Computed values

We ran PBEsol on an I-on-Br substitution (site 1 of 8) in RbBr4 [No. 1] (1 out of 24) and found that its substitution energy is 0.16 eV.